Formula  Space group  Case  Method  Remark  Result  experimental value
trigonal RuNiCu intermetallic  P3m1  -  rev-vdW-DF2  -  density of states within about 0.4 eV of the Fermi energy 1.192 states/eV per atom  -
cubic Y<sub>4</sub>IrIn intermetallic  F-43m  rhodium dopant on an iridium site, 1 out of 4  DFT (LDA)  -  density of states within about 0.4 eV of the Fermi energy 0.882 states/eV per atom  -
monoclinic Ni<sub>7</sub>PtAl<sub>4</sub> intermetallic  Pm  -  DFT-r2SCAN  -  density of states within about 0.4 eV of the Fermi energy 0.577 states/eV per atom; Hill shear modulus 68.40 GPa; E<sub>Hill</sub> 183.8 GPa; excess enthalpy over a mechanical mixture of Pnma Pt<sub>2</sub>Al and Pnma Ni<sub>2</sub>Al -3.394 meV/atom; isotropic Poisson ratio (VRH) 0.343; longitudinal wave velocity of the polycrystalline aggregate 5.826 km/s  -
MgIrP  Pnma  -  r²SCAN+SOC  -  density of states within about 0.4 eV of the Fermi energy 0.295 states/eV per atom  -
tetragonal Zr<sub>2</sub>Nb<sub>2</sub>Ta<sub>4</sub>Si<sub>3</sub>Ge  I4mm  -  AM05  -  density of states within about 0.4 eV of the Fermi energy 0.463 states/eV per atom  -
1T-HfTe2  P-3m1  Sn substituting for Hf, 1 in 9  TM  -  density of states within about 0.4 eV of the Fermi energy 0.280 states/eV per atom  -
RhNi5In3Sn3  Pmm2  -  DFT-HSE06  -  density of states within about 0.4 eV of the Fermi energy 0.352 states/eV per atom  -
L12 CrPt3  Pm-3m  -  DFT-PBEsol  -  density of states within about 0.4 eV of the Fermi energy 1.084 states/eV per atom; spin polarization P close to the Fermi level 59.53 %; maximum site-projected spin moment 2.686 μ_B  ordered moment = 2.22 μB (for Cr, 300 K, ordered alloy)
TiMoReS6  -  neutral S vacancy (next to 2 Mo and 1 Ti) in a sheet, 27-atom cell  DFT-HSE06  -  density of states within about 0.4 eV of the Fermi energy 0.150 states/eV per atom  -
Pt2B  P63/mmc  F substituting for B, 1 in 8  DFT-r2SCAN  -  density of states within about 0.4 eV of the Fermi energy 0.426 states/eV per atom  -
tetragonal titanium aluminum nitride TiAl<sub>3</sub>N<sub>4</sub>  I4/mmm  neutral aluminum vacancy defect (site 1 of 2), 40-atom host supercell  DFT-r2SCAN  -  density of states within about 0.4 eV of the Fermi energy 0.214 states/eV per atom  -
hexagonal vanadium aluminum carbide V<sub>3</sub>AlC<sub>2</sub>  P6<sub>3</sub>/mmc  -  DFT (LDA)  -  density of states within about 0.4 eV of the Fermi energy 0.521 states/eV per atom  -
trigonal barium ruthenium nickel oxide Ba<sub>3</sub>Ru<sub>2</sub>NiO<sub>9</sub>  P-3m1  -  DFT-PBEsol  not the ground state; doubtful  density of states within about 0.4 eV of the Fermi energy 0.479 states/eV per atom  -
rhombohedral Y<sub>8</sub>As<sub>3</sub>Te<sub>4</sub>Se  R-3m  -  DFT (LDA)  -  density of states within about 0.4 eV of the Fermi energy 0.398 states/eV per atom  -
cubic titanium cobalt germanide Ti<sub>4</sub>Co<sub>7</sub>Ge<sub>6</sub>  Im-3m  -  N12  -  density of states within about 0.4 eV of the Fermi energy 0.821 states/eV per atom  -
orthorhombic Pt<sub>5</sub>Pd<sub>2</sub>Zn intermetallic  Pbam  iron dopant on a palladium site, 1 out of 8  DFT (LDA)  -  density of states within about 0.4 eV of the Fermi energy 1.054 states/eV per atom; spin polarization P close to the Fermi level -0.88 %; total magnetization of the cell 4.531 μ_B; maximum site-projected spin moment 3.125 μ_B  -
monoclinic Sr<sub>2</sub>Sn<sub>2</sub>ZnCdSb<sub>4</sub>  Cm  -  DFT-HSE06  -  density of states within about 0.4 eV of the Fermi energy 0.103 states/eV per atom  -
AlB2-type YB<sub>2</sub>  -  potassium dopant on an yttrium site, 1 out of 8  r²SCAN+SOC  -  density of states within about 0.4 eV of the Fermi energy 0.312 states/eV per atom  -
A15 Nb<sub>3</sub>Au  -  neutral gold vacancy defect, 32-atom host supercell  DFT-PBEsol  doubtful: the average over energy may be far from the value at the Fermi level itself, and can even change the other way  density of states within about 0.4 eV of the Fermi energy 1.161 states/eV per atom  -
Y2RuNiGa4  Amm2  Ta substituting for Y (next to 10 Ga and 3 Ni), 1 in 8  BEEF-vdW  -  density of states within about 0.4 eV of the Fermi energy 0.608 states/eV per atom  -
monoclinic Hf<sub>2</sub>Te<sub>3</sub>Se<sub>5</sub>  Pm  -  optB88-vdW  -  density of states within about 0.4 eV of the Fermi energy 0.190 states/eV per atom; excess enthalpy over a mechanical mixture of P4/mcc HfTe<sub>4</sub> and P4/mcc HfSe<sub>4</sub> 1.774 meV/atom  -
tetragonal Ti<sub>3</sub>IrRh<sub>2</sub> intermetallic  P4/mmm  -  HSEsol  -  density of states within about 0.4 eV of the Fermi energy 0.714 states/eV per atom  -
Nb6Mo5Rh  C2/m  neutral Mo vacancy (site 3 of 3), 24-atom cell  DFT-PBEsol  -  density of states within about 0.4 eV of the Fermi energy 0.685 states/eV per atom  -
trigonal hafnium zirconium platinum telluride HfZrPtTe<sub>6</sub>  P3m1  neutral zirconium vacancy defect, 36-atom host supercell  r²SCAN+D3(BJ)  -  density of states within about 0.4 eV of the Fermi energy 0.333 states/eV per atom  -